Simulation summary

compound & space group & case & method & work function [eV] & measured \\
\hline
MnCo$_{2}$Si$_{2}$ (0001) & P-3m1 & - & DFT (r2SCAN) & 5.0 & - \\
KWO3 & P63/mmc & (10-10) surface & DFT (r2SCAN) & 2.7 & - \\
Ni$_{2}$ZnSi (331) & Fm-3m & spin polarization neglected & DFT (r2SCAN) & 4.6 & - \\
TiSi$_{2}$P$_{2}$SeS (100) & Pnma & - & DFT (r2SCAN) & 4.0 & - \\
orthorhombic Ni$_{2}$Si (013) & - & spin polarization neglected & DFT (r2SCAN) & 5.1 & Ni2Si (Pnma): work function 4.94 eV \\
rock-salt ScSe & Fm-3m & (100) surface & DFT (r2SCAN) & 3.1 & - \\
RhSn$_{4}$ (10-12) & P3$_{1}$21 & - & DFT (r2SCAN) & 4.4 & - \\
Cs$_{4}$Au$_{3}$ (0001) & R-3m & - & r2SCAN+rVV10 & 2.2 & - \\
BaMgIr (001) & P4/nmm & - & DFT (r2SCAN) & 2.0 & - \\
Zr6Ru6OsAl & R-3 & (41-50) surface & DFT (r2SCAN) & 3.6 & - \\
Ti$_{3}$AlB$_{4}$N$_{2}$ (0001) & P6$_{3}$/mmc & - & DFT (r2SCAN) & 4.3 & - \\
L21 ScCo$_{2}$Si (210) & - & - & DFT (r2SCAN) & 3.7 & - \\
Ge$_{7}$SbTe$_{6}$ (0001) & R-3 & - & r2SCAN+rVV10 & 4.8 & - \\
Sc$_{5}$Hf$_{2}$Ta$_{3}$Os$_{10}$ (100) & I4/mmm & - & DFT (r2SCAN) & 4.5 & - \\
Ta2Co3Si & P63/mmc & (21-30) surface & DFT (r2SCAN) & 4.3 & - \\
Nb$_{6}$O (013) & Fddd & - & DFT (r2SCAN) & 4.1 & - \\
Ta$_{2}$CuGeSi$_{2}$As (001) & P4/nmm & - & DFT (r2SCAN) & 5.2 & - \\
YPtSb (100) & F-43m & - & r2SCAN+rVV10 & 3.8 & - \\
TaMoN2 & P63/mmc & (10-11) surface & DFT (r2SCAN) & 4.3 & - \\
ZrZnSi & Pnma & (210) surface & DFT (r2SCAN) & 4.2 & - \\
Sc3NiPt2 & P-3m1 & (01-14) surface, no spin & DFT (r2SCAN) & 3.4 & - \\
rock-salt ThN & Fm-3m & (100) surface & DFT (r2SCAN) & 2.2 & ThN (Fm-3m): work function 3.1 eV \\
Ta2WC3 & P63mc & (10-10) surface & DFT (PBEsol) & 4.2 & - \\
LiPt$_{2}$Al (331) & Fm-3m & - & r2SCAN+rVV10 & 4.2 & - \\
Zr5Ag2H8 & I4/mmm & (001) surface & DFT (PBEsol) & 4.5 & - \\
La$_{2}$OS (10-11) & R-3m & - & DFT (r2SCAN) & 2.4 & - \\
Ti$_{2}$AuO (10-11) & P6$_{3}$/mmc & - & DFT (r2SCAN) & 4.0 & - \\
ZrCu2Zn & Fm-3m & (331) surface & DFT (r2SCAN) & 4.3 & - \\
PdPtIn$_{2}$ (110) & Fm-3m & - & DFT (r2SCAN) & 4.6 & - \\
TaO & Pm-3m & (111) surface & DFT (r2SCAN) & 4.5 & - \\
TaIr$_{2}$AlSb$_{2}$ (102) & I-42d & - & r2SCAN+rVV10 & 4.6 & - \\
PtZn$_{3}$ (211) & Pm-3n & - & DFT (r2SCAN) & 4.3 & - \\